DFT results

missing O atom near the interface of a GeO2 film on Ge(001), 1.9 Å into the amorphous GeO2 from interface 1, total charge 0, reaction: Ge-Ge + HF → Ge-F + H-Ge by RPBE (remark: one path at one site in one model; an end point may not be fully relaxed; the products have a lower arrangement; not checked against measurements) => energy of the final state with respect to the neutral site plus free HF 0.87 eV